Calculated properties

Calculations on La2AlSn (Amm2) with HSE06 yield a bulk modulus of 55 GPa.

With PBEsol, we obtain for Mn5Os (Cmmm) (remark: doubtful) a bulk modulus of 180 GPa.